Calculated properties

VPdTe4 in No. 8, 2D sheet, 2 layers
functional: PBEsol
computed band gap: 0.00 eV

Ni5As2 in No. 15, neutral nickel-site vacancy (VNi) (13-fold site), 28-atom cell, Ni-rich
functional: r²SCAN
defect formation energy: 0.25 eV

AgCu4 in No. 139, gold incorporated on the copper sublattice (AuCu) (next to 12 Cu), 1 in 20
functional: MACE-MPA-0 (machine-learned potential)
substitution energy: -0.15 eV

BaIn4Sb2 in No. 12, neutral antimony interstitial (Sb_{i}), 28-atom cell
functional: HSE06
density of states within about 0.4 eV of the Fermi level: 0.293 states/eV per atom

anti-Th3P4-type Y4Sb3, bismuth incorporated on the antimony sublattice (BiSb), 1 in 12
functional: OFR2
density of states within about 0.4 eV of the Fermi level: 0.918 states/eV per atom

La2BiTe in No. 166, phosphorus incorporated on the tellurium sublattice (PTe), 1 in 7
functional: r²SCAN
density of states within about 0.4 eV of the Fermi level: 0.444 states/eV per atom

InGa2B2As5 in No. 8, neutral indium interstitial (In_{i}), 30-atom cell, from the pure elements
functional: r²SCAN+D4
remark: doubtful: it includes the strain energy of another functional's geometry
defect formation energy: 1.73 eV

(010) FeAuSb4 surface in No. 14, 9.6 Å film
functional: HSE06
remark: doubtful: it includes the strain energy of another functional's geometry
surface energy: 0.66 J/m²